First-principles data

With LAK, we obtain for Ag4Hg5Al [P4/mmm] a mean density of states in a window of roughly ±0.2 eV centred on EF of 0.276 states/eV per atom.

Calculations on SnGe4C [Cm] (-0.5% axial strain in the [001] direction) with DFT-r2SCAN yield a mean density of states in a window of roughly ±0.2 eV centred on EF of 0.088 states/eV per atom, a strain energy Es of 0.209 meV/atom and a uniaxial stress (tension positive) of -0.541 GPa.

Calculations on rhombohedral Ni3C with MVS yield a mean density of states in a window of roughly ±0.2 eV centred on EF of 0.611 states/eV per atom.

With SOGGA11, we obtain for La4CoBiSb [Amm2] (+3% [100] uniaxial strain, lateral dimensions fixed) a mean density of states in a window of roughly ±0.2 eV centred on EF of 0.705 states/eV per atom.

Calculations on Pt3Ni4 [C2/m] with DFT-r2SCAN yield a mean density of states in a window of roughly ±0.2 eV centred on EF of 1.009 states/eV per atom, a spin polarisation near the Fermi level of -72.48 % and a largest local magnetic moment (spin contribution) of 0.872 μB.

With HSE06+D3(BJ), we obtain for Nb2CSe2 [R-3m] (started as C2/m) a mean density of states in a window of roughly ±0.2 eV centred on EF of 0.183 states/eV per atom and an energy relative to the P-3m1 phase of 7.69 meV/atom.

With DFT-PBEsol, we obtain for Mo2Si [P-31m] a mean density of states in a window of roughly ±0.2 eV centred on EF of 0.445 states/eV per atom.

With HSE12s, we obtain for TaNb2WC4 [R3m] a mean density of states in a window of roughly ±0.2 eV centred on EF of 0.290 states/eV per atom.

With PBEsol+SOC, we obtain for UAl2 [Fd-3m] (+3% uniaxial strain along [001]) a mean density of states in a window of roughly ±0.2 eV centred on EF of 1.862 states/eV per atom, a largest local magnetic moment (spin contribution) of 1.846 μB and a largest single-atom μ_orb (magnitude) of 1.694 μB.

With DFT-r2SCAN, we obtain for CaPdP [P6_3/mmc] ((10-10)-plane biaxial strain: -1%) a mean density of states in a window of roughly ±0.2 eV centred on EF of 0.582 states/eV per atom, a strain energy Es of 1.877 meV/atom and an average in-plane stress (tensile positive) of -1.450 GPa.

With DFT-PBEsol, we obtain for Y4Co4Ga [C2/m] a mean density of states in a window of roughly ±0.2 eV centred on EF of 0.985 states/eV per atom, a Voigt–Reuss–Hill shear modulus of 30.26 GPa, a modulus of elasticity (Hill average) of 81.91 GPa, a νH of 0.353, a polycrystalline P-wave velocity of 4.474 km s⁻¹ and a speed of sound (shear waves, polycrystal) of 2.130 km s⁻¹.

With DFT-PBEsol, we obtain for PdCuAsO [P4/nmm] ((001)-plane biaxial strain: +0.75%) a mean density of states in a window of roughly ±0.2 eV centred on EF of 0.525 states/eV per atom, a strain energy Es of 0.936 meV/atom and an average in-plane stress (tensile positive) of 1.514 GPa.